When a surface Si atom (bonded to 4 O; 2.4 Å below the surface's top heavy atom; one of 4 alike) of F-covered α-cristobalite SiO₂(101) (F coverage = 4.9 nm⁻²) is calculated with r2SCAN+rVV10, the minimum Si–O bond length is 1.61 Å and the length of the longest silicon–oxygen bond is 1.62 Å.